Calculated properties

tungsten molybdenum rhenium sulfide (W2MoReS8) (P3m1, no. 156), +1.6% equibiaxial strain in (11-20); PBE+D3(BJ); out-of-plane strain ε⊥ for the (11-20) orientation -0.313 %
Hf2Si3C5 (R3m, no. 160), +3% equibiaxial strain in (0001); PBE; unit-cell parameter a 3.378 angstrom; lattice parameter c 40.24 angstrom; mass density 6.281 g cm⁻³; average nearest-neighbor distance 1.961 angstrom; shortest C–neighbor distance in the first coordination shell 1.851 angstrom; d_max from C to its first coordination shell 2.120 angstrom